DFT results

Task: estimate the r2SCAN, for one domain at 0 K result for LiGaAl2O5 (Ima2).
Answer: magnitude of the longitudinal piezoelectric coefficient d_33 along c 4.5 pC/N

Task: estimate the r2SCAN, for one domain at 0 K result for AcAl2N3 (Cmc21).
Answer: magnitude of the longitudinal piezoelectric coefficient d_33 along c 1.0 pC/N

Task: estimate the r2SCAN+rVV10, for one domain at 0 K result for K2NaSbSeS3 (P21).
Answer: magnitude of the longitudinal piezoelectric coefficient d_33 along c 0.0 pC/N

Q: What does r2SCAN+rVV10, for one domain at 0 K give for BaZnSiS4 (Ama2)?
A: The magnitude of the longitudinal piezoelectric coefficient d_33 along c is 0.5 pC/N.